DFT results

Formula & System & Functional & Remark & Result \\
\hline
gaseous MnO3Cl & name: chlorotrioxomanganese & binary-encounter-Bethe (BEB) theory on Hartree-Fock orbitals with an ωB97M-V threshold & not checked against measurements; its ionization threshold is unsure; Hartree-Fock's electronic state may differ from DFT's & total cross section for ionization by electron impact at 200 eV 7.83 Å²; total cross section for ionization by electron impact at 500 eV 5.00 Å²; total cross section for ionization by electron impact at 1000 eV 3.15 Å² \\
a single Au adatom on bare θ-TaN(0001), ending in Ta & unreacted with the surface & GGA-PBEsol & the same calculation in r2SCAN+rVV10 missed its lab check & E_bind vs. free atom (> 0 if bound) 4.61 eV \\
clean copper (111) versus OH-terminated amorphous SiO2 (4.1 OH/nm²) & initial uptake of MoCl5 after the inhibitor pyridine (100 Pa; a full layer wherever it stays), P_prec = 10 Pa & transition-state theory on optB88-vdW//r2SCAN+rVV10 (no better than guessing on published processes) & r2SCAN+rVV10 missed its lab check on sticking probabilities; first steps on ideal surfaces, not a film's selectivity; one patch of a glass that a learned potential made; the slab has a lower form; this approach missed its lab check on selectivity & log10 of the ratio of the uptake rate on Cu(111) to that on SiO2 at 250 °C 0.0; log10 of the ratio of the uptake rate on Cu(111) to that on SiO2 at 400 °C 0.4; log10 of the ratio of the uptake rate on Cu(111) to that on SiO2 at 550 °C 0.3 \\
amorphous Si3N4 with 4.3 NH2 and 4.3 NH per nm² & reaction [C7H5O2]* + MoO2Cl2 → Cl* + [C7H5O2]MoO2Cl at a full inhibitor layer of benzoic acid (bound by PhCOOH + NH2* → C7H5O2* + NH3; 4.3 per nm²), 1.16 nm² cell & r2SCAN+rVV10 & one patch of a glass that a learned potential made; the slab has a lower form & transition-state Bader charge of the reacting Si atom 3.11 e; transition-state Bader charge of the reacting O atom -1.30 e; transition-state Bader charge of the reacting Mo atom 2.52 e; transition-state Bader charge of the reacting Cl atom -0.69 e \\
gaseous CH2FCH2F & name: 1,2-difluoroethane & binary-encounter-Bethe (BEB) theory on Hartree-Fock orbitals with an ωB97M-V threshold & not checked against measurements & total cross section for ionization by electron impact at 15 eV 0.176 Å²; total cross section for ionization by electron impact at 20 eV 0.970 Å²; total cross section for ionization by electron impact at 30 eV 3.03 Å²; total cross section for ionization by electron impact at 50 eV 5.30 Å²; total cross section for ionization by electron impact at 70 eV 6.18 Å²; total cross section for ionization by electron impact at 100 eV 6.50 Å² \\
hexagonal GaN & Ni atom occupying a Ga lattice site (Ni_Ga), charge -1, spin 1, about C1 symmetry, nucleus: Ni with 4 N at 2.01 to 2.03 Å, part of the defect and with the most spin & HSE & transition-metal guests' couplings missed their lab check; much of the isotropic part may be the PAW potential's error; the orbital term is left out, and may be large & A_iso(⁶¹Ni) 49.8 MHz \\
the gas-phase silylation MoCl4 + SiHCl3 → Mo(SiCl3)Cl3 + HCl & - & transition-state theory with Eckart tunneling on ωB97M-V//ωB97X-D3(BJ) (ωB97X-V for some structures) & not checked against measurements & log10 of the reaction efficiency k/k_coll at 100 °C in the high-pressure limit -27.2; log10 of the reaction efficiency k/k_coll at 200 °C in the high-pressure limit -22.5; log10 of the reaction efficiency k/k_coll at 300 °C in the high-pressure limit -19.4; log10 of the reaction efficiency k/k_coll at 400 °C in the high-pressure limit -17.3 \\
am-Ga2O3 & O atom (neighbours Ga at 1.81 Å (which has 4 O), Ga at 1.96 Å (5 O), Ga at 2.07 Å (4 O); 2.69 Å from the defect) at interstitial H (charge -1; as H on metal; nearest metals Ga at 1.5 Å, Ga at 2.9 Å, Ga at 2.9 Å, Ga at 3.0 Å and Ga at 3.3 Å) & LAK ΔSCF on r2SCAN geometries & not checked against measurements; a learned potential made the glass; usually not the lowest form at this charge; without the cell's charged background, about 0.2 eV higher per unit of positive charge & oxygen 1s core-level binding energy minus its mean value in the film without defects -0.79 eV \\